According to r²SCAN, La6AsP3 (space group Cm) has an average distance from P to its 6 nearest neighbors of 2.977 Å and an average distance from As to its 6 nearest neighbors of 3.025 Å. According to GGA-PBEsol, YAlF6 (space group Fm-3m) has a compression modulus of 97 GPa. At the GGA-PBEsol level, Pd2InCu3 (space group P4/mmm) (remark: without LO-TO splitting) shows a top zone-centre optical mode of 209 1/cm. At the r²SCAN level, MgCu2In (space group P4/mmm) shows a ΔEf of -0.05 eV per atom. At the r²SCAN level, Cd4Zn2S3Se3 (space group P3m1) shows a lowest q = 0 optical phonon frequency ν_opt (minus sign if imaginary) of 23.56 1/cm. According to r2SCAN+D3(BJ), Ca3Sc2O6 (space group I4/mmm) has an electron band mass of 1.51 m_0. According to PET-MAD-S 1.6 (machine-learned potential), In4AuCu (space group I422) has a V/N of 20.9 Å^3/atom. At the r2SCAN+D4 level, Ga3BAs4 (space group R3m) shows a ΔEf of -0.21 eV per atom. According to r²SCAN, La2Ni3Ge (space group P-6m2) ((0001) biaxial strain, ε = -0.5%) (remark: without LO-TO splitting) has a top zone-centre optical mode of 247 1/cm. According to r²SCAN, GaSc2In2N5 (space group C2/m) has an electron band mass of 0.20 m_0. According to LDA, ZrTe2 (space group R-3m) (-1% biaxial strain in the (0001) plane) has a lowest q = 0 optical phonon frequency ν_opt (minus sign if imaginary) of 100.3 1/cm. At the HSE level, Y6Co4NiPd (space group I4/mmm) (under uniaxial strain of +1.2% in the [100] direction) shows a net magnetization of 0.19 μB per atom. At the PET-OMAD-S (machine-learned potential) level, BaCaPbBi (space group Pmmm) shows a V/N of 33.3 Å^3/atom. According to vdW-DF, LiCuGa2Se4 (space group I-4) has a V/N of 25.0 Å^3/atom. According to r²SCAN, BaSr2ZrAl2O9 (space group P-3m1) (+1% biaxial strain in the (0001) plane) has a V/N of 12.5 Å^3/atom. According to PET-OMat-S (machine-learned potential), Cd5HgTe6 (space group P31m) has a compression modulus of 32 GPa.